{"compound": "α-cristobalite SiO2(101) with 4.9 single Si-OH groups per nm²", "system": "reaction O-Mn(C5H5)* + H2S → O-Mn(SH)* + CpH (co-reactant's ligand exchange; following O-H* + MnCp2 → O-Mn(C5H5)* + CpH; the grafted Mn is bonded to one O and one OH of the surface), 1.63 nm² surface cell", "method": "RPBE//r²SCAN+rVV10", "remark": "not checked against measurements; the reference surface isn't in its lowest form; the reference surface relaxed to a lower form", "pre-reaction adsorption energy, negative when bound [eV]": 0.06, "energy of the separated products relative to the separated reactants [eV]": -0.34, "reaction energy excluding product desorption (separated reactants to adsorbed products) [eV]": -0.52, "energy needed to release the adsorbed product into the gas phase [eV]": 0.19}